Computed values

MnReO₅ (I4̄)
functional: DFT (r2SCAN)
computed energy band gap: 1.20 eV

Sc₃₇Si₃₀S₇ (Immm)
functional: DFT (r2SCAN)
volumetric mass density: 3.37 g cm⁻³
energy above the convex hull of competing phases: 10 meV/atom
crystal binding energy relative to isolated atoms: 5.28 eV/atom
electronic density of states at the Fermi level N(E_F): 0.41 per eV per atom